Crystal	System	Functional	Remark	Result
HCOOH* → COOH* + H* on Ru(0001) precovered with 2.0 CH2CHCHCH2/nm²	lateral cell area: 1.02 nm²	rev-vdW-DF2	this method missed its lab check on clean surfaces' barriers; any barrier to entering the layer is left out	energy of the transition state relative to the gas-phase reactant -0.57 eV
NH3* → NH2* + H* on Mo(321) precovered with 14.4 NH/nm²	lateral cell area: 1.11 nm²	rev-vdW-DF2	this method missed its lab check on clean surfaces' barriers; the search may have missed a lower arrangement of the layer; any barrier to entering the layer is left out	energy of the transition state relative to the gas-phase reactant -0.24 eV
reaction IrCp(CO)2* → Ir(cyclo[CCHCHCHCH])(CO)2* + H* on Ir(111) precovered with 3.7 NH per nm²	lateral cell area: 1.61 nm²	RPBE//rev-vdW-DF2	the layer has a lower arrangement that the search missed; the layer rearranges into a higher form than its reference, and a lower one may exist; the search may have missed a lower arrangement of the layer	energy of the transition state relative to the gas-phase reactant 0.24 eV; energy of the transition state less that on the clean surface, both relative to the gas 0.92 eV
dissociation of adsorbed NiCl2 into adsorbed NiCl and Cl on Al/Ni-terminated NiAl(110) with 12.8 preadsorbed Al atoms per nm²	lateral cell area: 0.94 nm²	r²SCAN+rVV10//rev-vdW-DF2	the same calculation in rev-vdW-DF2 missed its lab check on clean surfaces' barriers	energy of the transition state relative to the gas-phase reactant -3.67 eV; energy of the transition state less that on the clean surface, both relative to the gas -1.11 eV
decomposition of SiH2Cl2* to SiH2Cl* + Cl* over silicon-terminated tetragonal WSi2(112) with preadsorbed tungsten (18.5 atoms/nm²)	lateral cell area: 1.24 nm²	optB88-vdW//rev-vdW-DF2	the same calculation in rev-vdW-DF2 missed its lab check on clean surfaces' barriers; the layer is metastable; only an estimate, as no saddle converged; further bonds break past the saddle	energy of the transition state relative to the gas-phase reactant -3.68 eV
elementary step CpAl(CH3CH(CH2)CH3)2* → CpAl(CH3CH(CH2)CH3)* + CH3CH(CH2)CH3* over RuAl(110) with mixed Al/Ru termination	-	r²SCAN+rVV10//rev-vdW-DF2	the same calculation in rev-vdW-DF2 missed its lab check; the barrier may be too low, as DFT didn't follow the whole path; the slab's lower magnetic state isn't used	energy of the transition state relative to the gas-phase reactant -3.16 eV
reaction SiHCl3* → SiCl3* + H* on Co/Si-terminated CoSi(100) precovered with 1.9 (Cp) per nm²	lateral cell area: 1.56 nm²	rev-vdW-DF2	this method missed its lab check on clean surfaces' barriers; any barrier to entering the layer is left out	energy of the transition state relative to the gas-phase reactant -0.23 eV
the reaction SiH3CH3* → CH3* + SiH3* on Ru/Si-terminated CsCl-type RuSi(110) precovered with 8.2 CH3 per nm²	0.97 nm² cell	rev-vdW-DF2	this method missed its lab check on clean surfaces' barriers; the saddle has no imaginary mode on a rigid slab; the surface itself rearranges; the layer rearranges into a higher form than its reference, and a lower one may exist; the saddle is mainly another motion than the bond's breaking	energy of the transition state relative to the gas-phase reactant 1.89 eV; energy of the transition state less that on the clean surface, both relative to the gas 2.15 eV
reaction RhF6* → RhF5* + F* on Si-terminated MnP-type RhSi(011) (axes b < a < c) precovered with 7.6 CH3 per nm²	lateral cell area: 1.58 nm²	r²SCAN+rVV10//rev-vdW-DF2	the same calculation in rev-vdW-DF2 missed its lab check on clean surfaces' barriers; the layer rearranges into a higher form than its reference, and a lower one may exist; the search may have missed a lower arrangement of the layer; any barrier to entering the layer is left out	energy of the transition state relative to the gas-phase reactant -5.12 eV
reaction AlI3* → AlI2* + I* on Al-terminated γ-TiAl(110) precovered with 8.8 CH3 per nm²	lateral cell area: 1.37 nm²	RPBE//rev-vdW-DF2	the layer has a lower arrangement that the search missed; the barrier may be too high, as the path starts above the reactants' lowest state; the saddle has no imaginary mode on a rigid slab; the surface itself rearranges; the search may have missed a lower arrangement of the layer; may include a further rebuilding of the surface; the layer is metastable	energy of the transition state relative to the gas-phase reactant 2.54 eV
dissociation of adsorbed RhCl3 into adsorbed RhCl2 and Cl on CH3CH(CH2)CH3-precovered Al/Rh-terminated RhAl(110) (3.0 CH3CH(CH2)CH3/nm²)	lateral cell area: 1.01 nm²	RPBE//rev-vdW-DF2	the layer rearranges into a higher form than its reference, and a lower one may exist	energy of the transition state relative to the gas-phase reactant -2.12 eV; energy of the transition state less that on the clean surface, both relative to the gas 0.84 eV
Si2Cl6 decomposition (Si2Cl6* → 2 SiCl3*) on Si-terminated tetragonal MoSi2(112) predosed with 19.4 Mo per nm²	lateral cell area: 1.24 nm²	optB88-vdW//rev-vdW-DF2	the same calculation in rev-vdW-DF2 missed its lab check on clean surfaces' barriers; only an estimate, as no saddle converged; a reactant or product has no intact minimum	energy of the transition state relative to the gas-phase reactant -1.40 eV
reaction Rh(C2H4)2(acac)* → Rh(CH3C(O)CHC(CH2)O)(C2H4)2* + H* on Rh(211) precovered with 7.9 NH per nm²	1.78 nm² cell, acac: acetylacetonate	RPBE//rev-vdW-DF2	-	energy of the transition state relative to the gas-phase reactant 1.88 eV
loss of SiH3 from adsorbed Si3H8, giving SiH3SiH2* and SiH3*, on Si-terminated NiSi2(111) already carrying 1.7 PF3 per nm²	lateral cell area: 1.15 nm²	rev-vdW-DF2	this method missed its lab check on clean surfaces' barriers; any barrier to entering the layer is left out; only an estimate, as no saddle converged	energy of the transition state relative to the gas-phase reactant 0.20 eV
dissociation of adsorbed AlCl3 into adsorbed AlCl2 and Cl on Al/Ir-terminated IrAl(110) with 3.9 preadsorbed Al atoms per nm²	lateral cell area: 1.02 nm²	RPBE//rev-vdW-DF2	-	energy of the transition state relative to the gas-phase reactant -0.89 eV
the reaction SiCl2I2* → SiClI2* + Cl* on Sc/Si-terminated ScSi(010) (axes c < a < b)	-	RPBE//rev-vdW-DF2	a lower path, on which other bonds change too, may exist; it probably has a faster way to split; only an estimate, as no saddle converged; a reactant or product has no intact minimum	energy of the transition state relative to the gas-phase reactant -0.26 eV